Computed values

[optB88-vdW//rev-vdW-DF2] surface step CH3CH* + O* → CH2CH* + OH* on the (0001) face of cobalt (remark: not checked against measurements): reaction energy relative to isolated adsorbed species, without coadsorbate interactions = 0.21 eV
[r²SCAN+rVV10//rev-vdW-DF2] the reaction CH2NH* → CH2N* + H* on N-terminated ε-TaN(10-11) (remark: not checked against measurements): reaction energy relative to isolated adsorbed species, without coadsorbate interactions = -0.40 eV